We ran DFT (r2SCAN) on HfTi5Fe6 (Cmmm) and found that its average partial charge on hafnium by Bader partitioning is 1.28 e, its average partial charge on titanium by Bader partitioning is 1.31 e and its average partial charge on iron by Bader partitioning is -1.31 e.
When Na3CuSnSe4 (P21/c, No. 14) is calculated with r2SCAN+rVV10, the E_above_hull is 21 meV/atom, the E$_{coh}$ per atom is 3.29 eV/atom, the theoretical density is 4.24 g/cm3 and the formation energy per atom including spin-orbit coupling is -0.866 eV/atom. In the lab, Na3CuSnSe4 (phase not stated) shows a density of 4.148 g/cm³ (single crystal, calculated from X-ray cell).
We ran DFT (r2SCAN) on Ta$_2$V$_3$Ge (#166) and found that its D(E$_F$) is 0.84 per eV per atom.
We ran DFT (r2SCAN) on Ni$_3$Rh$_2$Se$_8$ (#12) and found that its D(E$_F$) is 0.39 per eV per atom.